Computed values

formula  symmetry  system  method  result
BiCoLa4Sb  No. 38  -  DFT (r2SCAN)  density of states within about 0.2 eV of the Fermi level 0.660 states/eV per atom
Sn3NiRh2La3  No. 189  -  hybrid DFT (HSE06)  bulk modulus 97 GPa
Cu2BaSi  No. 160  -  DFT-PBEsol  density of states within about 0.2 eV of the Fermi level 0.488 states/eV per atom; mean Fermi velocity 4.730 10⁵ m/s
AlB4N5  No. 119  -1.5% isotropic strain within the (100) plane  TASK  hole mass (harmonic mean over directions) 0.916 m_e